the Pt4Fe(110) surface (#87) (terminated by a half-occupied layer of Fe over Pt) was studied in r2SCAN meta-GGA, where its work function equals 4.80 eV.
the PtMn3(001) surface (#115) (terminated by Mn over Mn) was studied in r2SCAN meta-GGA, where its work function equals 4.51 eV.
Within r2SCAN meta-GGA, the Cu2MgLa(10-10) surface (#194) (terminated by a half-occupied layer of Mg over LaCu2) is found to have a work function of 3.26 eV.
Within r2SCAN meta-GGA, the ditantalum silicide(001) surface (#62) (terminated by Ta over Si) is found to have a work function of 4.43 eV.
the SnNi2BiO6(01-12) surface (#146) (terminated by O over O and 2 Ni) was studied in r2SCAN meta-GGA, where its work function equals 5.92 eV.
the YbLiAs(100) surface (#62) (terminated by Yb over Yb) was studied in r2SCAN meta-GGA, where its work function equals 3.29 eV.
Within r2SCAN meta-GGA, the Ga3Sc7N2(110) surface (#65) (terminated by a half-occupied layer of Ga over Sc and Ga) is found to have a work function of 3.49 eV.
Within r2SCAN meta-GGA, the (100) surface of ScMg2Ag (F-43m) (ending in half a plane of MgAg over ScMg) is found to have a work function of 3.63 eV.
The (331) surface of Cu3AsO4 (P-43m) (ending in CuAs (out of Cu3As) over 2 O and Cu3As) was studied in r2SCAN meta-GGA, where its work function equals 4.53 eV.
Within r2SCAN+rVV10, the (101) surface of ZnSnBi2 (I-42d) (ending in Zn over Bi) is found to have a work function of 4.51 eV.
the In6PdRhBa2(011) surface (#71) (terminated by a half-occupied layer of Pd over Ba) was studied in r2SCAN meta-GGA, where its work function equals 3.33 eV.
the YbSb2S4(001) surface (#62) (terminated by Sb over S and S) was studied in r2SCAN meta-GGA, where its work function equals 4.74 eV.